LDA (VWN) run on TiNbC2 (space group Pmm2) finished: DOS within ~0.2 eV of EF = 0.844 states/eV per atom, average band velocity magnitude at EF = 2.632 10⁵ m/s
HSE12s run on Ir5Pt (space group Cmmm), (001) in-plane biaxial strain of +2%, no out-of-plane cell relaxation finished: DOS within ~0.2 eV of EF = 0.829 states/eV per atom, strain-induced change in total energy = 28.66 meV atom⁻¹, average in-plane stress (σxx + σyy)/2 (tensile > 0) = 15.41 GPa
r2SCAN run on Mg3Au2In (space group P4/mmm) finished: DOS within ~0.2 eV of EF = 0.311 states/eV per atom, free-carrier plasma energy averaged over all directions = 8.224 eV, basal-plane Drude plasma energy ħω_p = 8.473 eV, ħω_p,c = 7.703 eV, ρ0λ averaged over transport directions = 9.706 10⁻¹⁶ Ω m², product of resistivity and electron mean free path in the ab plane = 9.249 10⁻¹⁶ Ω m²
HSE06 run on Hf2BSe MAX phase finished: DOS within ~0.2 eV of EF = 0.323 states/eV per atom
sX-LDA run on Hf2MoPd (space group Fm-3m) finished: DOS within ~0.2 eV of EF = 0.396 states/eV per atom, average band velocity magnitude at EF = 4.937 10⁵ m/s
PBEsol run on RbRaF6 (space group Pm-3) finished: DOS within ~0.2 eV of EF = 1.383 states/eV per atom, Hill shear modulus = 12.74 GPa, VRH Young's modulus = 33.37 GPa, elastic tensor component C11 = 44.62 GPa, elastic tensor component C12 = 21.59 GPa, elastic tensor component C44 = 13.62 GPa
PBEsol run on Ti3Cu2 (space group I4/mmm) finished: DOS within ~0.2 eV of EF = 1.065 states/eV per atom, Hill shear modulus = 57.45 GPa, VRH Young's modulus = 151.2 GPa, elastic tensor component C11 = 186.2 GPa, elastic tensor component C12 = 108.8 GPa, elastic tensor component C13 = 116.6 GPa
MS-B86bl run on La2Pt2Hg (space group Immm) finished: DOS within ~0.2 eV of EF = 0.532 states/eV per atom